DFT results

Mg$_{2}$Mo$_{3}$O$_{8}$ (space group P6$_{3}$mc, hexagonal), F-on-O substitution (F$_\text{O}$), Wyckoff position 2a at (0, 0, 0.08), chemical potentials most favourable to the defect | r2SCAN with HSE06 band edges (remark: further charges may be stable) | formation energy with the Fermi level at midgap: 0.49 eV
Co23B6 (space group Fm-3m), (111) surface, ending in 3 Co over 3 Co and 3 B | r2SCAN meta-GGA | magnetic moment within the atomic spheres of the uppermost Co atoms: 1.78 μ_B
lisiguangite (BiCuPtS$_{3}$), Pt-on-Cu antisite defect (Pt$_\text{Cu}$) | r2SCAN with HSE06 band edges (remark: further charges may be stable) | unpaired electron count at charge +1: 2 | unpaired electron count at charge 0: 1 | unpaired electron count at charge -1: 0.00
Sc$_{2}$GeO$_{5}$ (space group C2/c, monoclinic), (001) facet, terminated by a half layer of Sc, with O, O, 2 O, Sc, GeO, GeO, Sc, 2 O, O, O and 2 Sc beneath | r2SCAN meta-GGA | energy of filled surface states above the top of the valence band: 0.47 eV | lowest empty surface level below the bottom of the conduction band: 0.51 eV | mean tensile surface stress (τ$_{11}$ + τ$_{22}$)/2: -0.2 N/m